[r2SCAN] Sc3SiB6 (Imma): net spin moment = 0.0 Bohr magnetons per atom
[r2SCAN] TaPd3 (P63/mmc), (10-10) surface: workfunction = 4.7 eV
[HSE06] CuNbWO6 (R3): net spin moment = 0.0 Bohr magnetons per atom
[r2SCAN+U] TiV2MoO10 (Pmn21): mean atomic volume = 16 Å^3/atom
[r2SCAN+rVV10] tetragonal Cd₃Se₂Te (I4̄m2): net spin moment = 0.0 Bohr magnetons per atom
[r2SCAN+rVV10] tetragonal ordered TiRu₂Sn₀.₅Ge₀.₅ (I4₁/amd): density ρ = 9.96 g/cc, energy above the lowest-energy combination of other phases = 12 meV per atom, atomization energy per atom = 6.23 eV/atom
[r2SCAN] hexagonal Ga₂Y(112̄0) (P6/mmm): E_surf = 1.4 J m-2
[r2SCAN] tetragonal Hg₄KPt₂ (P4/mmm): calculated band gap = 0.0 eV